Computed values

orthorhombic CLi [Immm] by GGA-PBE -> density 1.34 g/cm³, energy above competing phases 4 meV/atom, cohesive energy 4.73 eV/atom; vs measured: density = 1.3 g/cm³ (orthorhombic)